Computed values

compound & case & theory & remark & log10 of the equilibrium fractional coverage by the intact molecule, ignoring reactions (250 °C) \\
\hline
a-SiO$_2$ with an OH site density of 4.1 sites/nm² & (cyclopentadienyl)trimethoxohafnium adsorbed on a full inhibitor layer of (dimethylamino)trimethylsilane (bound by SiMe3(NMe2) + H* → SiC3H9* + C2H7N; 2.8 per nm²), at a gas pressure of 10 Pa, in a 1.45 nm² simulation cell & transition-state theory on rev-vdW-DF2//r2SCAN+rVV10 & not checked against measurements; one patch of a glass that a learned potential made; the slab has a lower form; with estimated vibrations & -9.7 \\